Simulation summary

crystal  case  functional  remark  result
bixbyite-In2O3(001)/a-Al2O3 heterostructure  O atom (bonded to 4 Al at 1.85 to 2.11 Å; 4.6 Å from the defect's centre; 5.1 Å into the amorphous Al2O3 from the interface) at an O vacancy (charge 0; 1.9 Å into the amorphous Al2O3 from the interface) in a stack  HSE06 ΔSCF  atoms' shifts narrowly missed their lab check; one small model of the interface  defect-induced shift in the O 1s binding energy of the same atom 0.89 eV
amorphous gallium zinc oxide with an atomic Ga:Zn ratio of 5:1  O atom (neighbours Ga at 1.85 Å (which has 4 O), Ga at 1.90 Å (4 O), Ga at 1.91 Å (5 O); 2.31 Å from the defect) at an O vacancy with one H 2.1 Å away (charge -1; as H on metal; the missing O was bonded to 3 Ga; the metals nearest to the vacant site are Ga at 1.5 Å, Ga at 1.7 Å, Ga at 2.5 Å, Ga at 3.5 Å and Zn at 3.5 Å)  HSE06 ΔSCF on r2SCAN geometries  not checked against measurements; a learned potential made the glass; metals trap two of the electrons; without the cell's charged background, about 0.2 eV higher per unit of positive charge  O 1s core-level binding energy shift relative to the O average in the defect-free film -0.59 eV
amorphous indium gallium oxide with an atomic In:Ga ratio of 1:2  O atom (neighbours Ga at 1.84 Å (which has 4 O), In at 2.02 Å (4 O), In at 2.25 Å (4 O); 3.62 Å from the defect) at an O vacancy holding one H (charge -1; as H on metal; the missing O was bonded to 1 In and 2 Ga; nearest metals Ga at 1.6 Å, In at 1.7 Å, Ga at 2.1 Å, Ga at 3.2 Å and Ga at 3.8 Å)  LAK ΔSCF on r2SCAN geometries  not checked against measurements; a learned potential made the glass; metals trap two of the electrons, and in HSE06 such forms are almost never as stable as charge +1; without the cell's charged background, about 0.2 eV higher per unit of positive charge  O 1s core-level binding energy shift relative to the O average in the defect-free film -0.18 eV
amorphous 4:1:1 indium-gallium-zinc oxide  O atom (of a hydroxyl; neighbours In at 2.20 Å (which has 6 O), In at 2.21 Å (6 O), In at 2.38 Å (5 O); H at 0.967 Å; 0.97 Å from the defect) at interstitial H (charge +1; as a hydroxyl; nearest metals In at 2.6 Å, In at 2.7 Å, In at 2.7 Å, In at 3.0 Å and In at 3.1 Å)  HSE06 ΔSCF on r2SCAN geometries  a learned potential made the glass; without the cell's charged background, about 0.2 eV higher per unit of positive charge  O 1s core-level binding energy shift relative to the O average in the defect-free film 2.34 eV
amorphous Ga-Zn oxide (Ga:Zn = 1:5)  O atom (neighbours Ga at 1.88 Å (which has 4 O), Zn at 1.94 Å (4 O), Zn at 2.00 Å (4 O), Zn at 2.01 Å (4 O)), defect-free, quenched sample 7  HSE06 ΔSCF on r2SCAN geometries  not checked against measurements; a learned potential made the glass  O 1s core-level binding energy shift relative to the O average in the defect-free film 0.65 eV
Ga2O3 in the amorphous phase  O atom (neighbours Ga at 1.85 Å (which has 4 O), Ga at 1.91 Å (5 O), Ga at 1.96 Å (5 O); 2.31 Å from the defect) at an O vacancy (charge +2; the missing O was bonded to 4 Ga; nearest metals Ga at 2.1 Å, Ga at 2.2 Å, Ga at 2.3 Å, Ga at 2.5 Å and Ga at 3.4 Å)  r2SCAN ΔSCF  not checked against measurements; a learned potential made the glass; without the cell's charged background, about 0.2 eV higher per unit of positive charge  O 1s core-level binding energy shift relative to the O average in the defect-free film 0.66 eV
SiO2/GaN system (polar GaN orientations)  O atom (bonded to 2 Si at 1.60 to 1.64 Å with an angle of 157°; 2.2 Å from the defect's centre; 3.1 Å into the amorphous SiO2 from the interface at the Ga face (0001) of GaN) at an O vacancy (charge 0; 2.5 Å into the amorphous SiO2 from the interface at the Ga face (0001) of GaN) in a stack  PBEsol ΔSCF on HSE06 geometries  atoms' shifts narrowly missed their lab check; one small model of the interface  defect-induced shift in the O 1s binding energy of the same atom -0.14 eV; O 1s ΔBE, initial-state part (with defect minus without, same atom) 0.06 eV; final-state relaxation contribution to the O 1s BE shift vs. the same atom with no defect -0.20 eV
monoclinic zirconia  C(O)–Sr(Zr), charge -2, on the O site with 4 Zr at 2.15 to 2.27 Å, atom: O with 2 Zr at 1.96 to 2.07 Å and 1 Sr at 2.35 Å, 2.3 Å from the defect  HSE06 ΔSCF on r2SCAN geometries  such values missed their lab check  O 1s binding energy shift with respect to the corresponding site in the pristine bulk -0.97 eV; O 1s XPS chemical shift vs. the mean of all oxygen sites in the defect-free crystal -1.22 eV
SiO2/Si(110)  O atom (bonded to 3 Si at 1.75 to 1.81 Å; 2.5 Å from the defect's centre; 0.4 Å into the Si from the interface) at interstitial H (charge +1; 0.1 Å into the amorphous SiO2 from the interface) in a stack  r2SCAN ΔSCF on HSE06 geometries  atoms' shifts narrowly missed their lab check; one small model of the interface  defect-induced shift in the O 1s binding energy of the same atom 2.20 eV
amorphous Al2O3 on amorphous SiO2  O atom (bonded to 3 Al at 1.81 to 1.88 Å; 1.8 Å from the defect's centre; 3.6 Å into the amorphous Al2O3 from the interface) at an O vacancy (charge +2; 5.2 Å into the amorphous Al2O3 from the interface) in a stack  HSE06 ΔSCF  atoms' shifts narrowly missed their lab check; one small model of the interface; includes a wider rearrangement of the stack  defect-induced shift in the O 1s binding energy of the same atom 0.95 eV
a-Al2O3 (7.2 OH/nm²)  O atom (bonded to S) of intact adsorbed MeSO3H, areal coverage of 0.90 per square nanometer  PBEsol ΔSCF on r2SCAN+rVV10 geometries  not checked against measurements; one small patch, and a learned potential made the glass; the surface is metastable, as it has a lower form; at best metastable, as a reacted form is lower  core-level O 1s binding-energy shift (relative to O bonded to S in gaseous MeSO3H, 1.43 Å from its heavy neighbour) -0.87 eV
baddeleyite-type hafnium oxide  Al(Hf)–Sr(Hf), charge -3, atom: O with 1 Al at 1.80 Å, 1 Hf at 2.01 Å and 1 Sr at 2.37 Å, 1.8 Å from the defect  HSE06 ΔSCF on r2SCAN geometries  such values missed their lab check  O 1s binding energy shift with respect to the corresponding site in the pristine bulk -1.53 eV; O 1s XPS chemical shift vs. the mean of all oxygen sites in the defect-free crystal -1.79 eV